Task: estimate the GGA-PBEsol result for triclinic ordered AgTe₀.₂₅S₁.₇₅ (P1).
Answer: B0 32 GPa

Q: What does WC give for monoclinic Sc₂GaN₃ (P2₁/m)?
A: The theoretical band gap is 0.7 eV.

Task: estimate the r²SCAN result for trigonal ordered Cs₀.₅Li₀.₅ZnP (P3̄m1).
Answer: density 4.304 g/cm³, average nearest-neighbor distance ⟨dNN⟩ 2.642 angstrom, unit cell dimension a 4.070 angstrom, c-axis length 8.945 angstrom and mean Li-site bond distance (CN = 12) 2.794 angstrom

Task: estimate the GGA-PBEsol result for cubic NiAg₇ (Fm3̄m) (remark: without LO-TO splitting).
Answer: highest phonon wavenumber at q = 0 (without LO–TO splitting) 204 1/cm